First-principles data

[LAK] silver cobalt oxide (P4/mmm) (remark: not the ground state; doubtful: it includes the strain energy of another functional's geometry): energy relative to the R-3m phase = 432.4 meV per atom
[PET-OMAD-S (machine-learned potential)] zirconium monochloride (P6_3mc) (remark: doubtful: it includes the strain energy of another functional's geometry): energy relative to the R-3m phase = 395.1 meV per atom
[MACE-MPA-0 (machine-learned potential)] TiS (P-6m2): energy relative to the R-3m phase = -64.57 meV per atom
[revPBE] BaMgC2O6 (R-3m), started as R32 (remark: doubtful: it includes the strain energy of another functional's geometry): energy relative to the R-3m phase = 0.01 meV per atom
[r2SCAN+rVV10] cadmium(II) chloride (P-4m2): energy relative to the R-3m phase = 114.5 meV per atom
[LDA] CoNi3 (P6_3/mmc) (remark: doubtful: it includes the strain energy of another functional's geometry): energy relative to the R-3m phase = 26.97 meV per atom
[rSCAN] 2H-Si0.5Ge0.5: energy relative to the R-3m phase = 22.42 meV per atom
[PBE] ordered Sc0.5Al0.5N (Pna2_1): energy relative to the R-3m phase = -15.96 meV per atom
[LDA+U] O2-type LCO: energy relative to the R-3m phase = 19.30 meV per atom
[PBE] HfNbO4 (P2_1/c): energy relative to the R-3m phase = -108.4 meV per atom
[PBEsol+D3] ordered CdSe0.5Te0.5 (P-4m2) (remark: doubtful: it includes the strain energy of another functional's geometry): energy relative to the R-3m phase = -52.48 meV per atom
[r2SCAN+D3(BJ)-ATM+SOC] ordered In0.5Ga0.5N (Pna2_1) (remark: doubtful: it includes the strain energy of another functional's geometry): energy relative to the R-3m phase = -353.9 meV per atom
[LDA] C (Fd-3m) (remark: doubtful: it includes the strain energy of another functional's geometry): energy relative to the R-3m phase = -10.17 meV per atom
[PBE+D2] In2PAs (R3m) (remark: doubtful: it includes the strain energy of another functional's geometry): energy relative to the R-3m phase = -69.52 meV per atom
[GFN1-xTB (tight binding)] gallium(III) phosphide (P-6m2): energy relative to the R-3m phase = 348.7 meV per atom
[LDA] ScHO2 (Cmc21) (remark: doubtful: it includes the strain energy of another functional's geometry): energy relative to the R-3m phase = -18.31 meV per atom
[PBE] HfZrSe4 (Cmmm): energy relative to the R-3m phase = -186.2 meV per atom
[EAM (force field)] 4H-Ag (P63/mmc): energy relative to the R-3m phase = -0.06 meV per atom
[PBE] LaOF (F-43m) (remark: doubtful: it includes the strain energy of another functional's geometry): energy relative to the R-3m phase = 55.76 meV per atom
[BLYP] ordered PbS0.5Se0.5 (R-3m), started as Cm: energy relative to the R-3m phase = 0.00 meV per atom
[rigid-ion Morse (force field)] ordered Ti0.5Zr0.5O2 (Cmmm): energy relative to the R-3m phase = -347.4 meV per atom
[PET-MAD-S 1.6 (machine-learned potential)] GST124 (I-4m2) (remark: doubtful: it includes the strain energy of another functional's geometry): energy relative to the R-3m phase = -22.31 meV per atom
[WC] NbMo (Pm-3m) (remark: doubtful: it includes the strain energy of another functional's geometry): energy relative to the R-3m phase = -393.9 meV per atom
[PBEsol] ordered Sn0.5Ge0.5 (F-43m) (remark: doubtful: it includes the strain energy of another functional's geometry): energy relative to the R-3m phase = -62.42 meV per atom
[PET-OMat-S (machine-learned potential)] bismuth (P6_3/mmc): energy relative to the R-3m phase = 199.8 meV per atom
[r2SCAN] Cs2O (Pnma): energy relative to the R-3m phase = 55.46 meV per atom
[PET-MAD-S 1.6 (machine-learned potential)] β-gallium(II) sulfide (remark: doubtful: it includes the strain energy of another functional's geometry): energy relative to the R-3m phase = -3.16 meV per atom
[SevenNet-0 (machine-learned potential)] indium (I4/mmm) (remark: doubtful): energy relative to the R-3m phase = 0.13 meV per atom
[rev-vdW-DF2] Sb (P63/mmc) (remark: doubtful: it includes the strain energy of another functional's geometry): energy relative to the R-3m phase = 158.7 meV per atom
[WC] ordered Sc0.5In0.5N (Pna2_1) (remark: doubtful: it includes the strain energy of another functional's geometry): energy relative to the R-3m phase = 64.10 meV per atom
[PET-MAD-S 1.6 (machine-learned potential)] CuAu-ordered In0.5Ga0.5Sb: energy relative to the R-3m phase = -237.8 meV per atom
[PBEsol] ordered Hf0.5Zr0.5O2 (Cmmm): energy relative to the R-3m phase = 9.85 meV per atom